Compound	System	Method	Remark	Mean internuclear distance r of the bonds taking part in the stretch [Å]	Cartesian force constant of the bonded pair projected onto the bond axis [eV/Å²]
amorphous SiO₂ surface with 4.1 OH groups per nm²	band of the O-H stretch of OH bonded to Si (2 modes per cell) at the reacting site before the step O-H* + SiCl4 → O-SiCl3* + HCl, cell covering 1.5 square nanometres	r2SCAN+rVV10	one small patch, and a learned potential made the glass	0.959	50.8